Calculated properties

1. Ni2CoCa (R-3m): r2SCAN formation enthalpy -0.02 eV atom⁻¹
2. Nb2CrS4 (P-3m1): r2SCAN+rVV10 formation enthalpy -1.18 eV atom⁻¹
3. Y3CuO5 (C2/m): r2SCAN formation enthalpy -3.20 eV atom⁻¹
4. TiAg5S4 (P-1): r2SCAN+rVV10 formation enthalpy -0.43 eV atom⁻¹
5. Mo3AlO6 (R32): r2SCAN formation enthalpy -2.22 eV atom⁻¹
6. NbRuGaO6 (P-1): r2SCAN formation enthalpy -2.09 eV atom⁻¹
7. InRuAs2 (P2_1/c), without spin polarization: r2SCAN+rVV10 formation enthalpy -0.33 eV atom⁻¹
8. SnCu4O4 (Pcca): r2SCAN+rVV10 formation enthalpy -0.92 eV atom⁻¹
9. BiFe3 (P6_3/mmc): r2SCAN formation enthalpy 0.27 eV atom⁻¹
10. In2La6BCl (Fm-3m): HSEsol formation enthalpy -0.63 eV atom⁻¹
11. In2Zn3O4 (R-3m): r2SCAN formation enthalpy -1.42 eV atom⁻¹
12. PtAgSe2 (C2/m): r2SCAN+rVV10 formation enthalpy -0.21 eV atom⁻¹